## RbKNaCuF6 in F-43m
r2SCAN+SOC results
remark: doubtful: it includes the strain energy of another functional's geometry
energy of mixing ΔE_mix (reference states: K2NaCuF6 and Rb2NaCuF6, both in space group Fm-3m): 2.023 meV per atom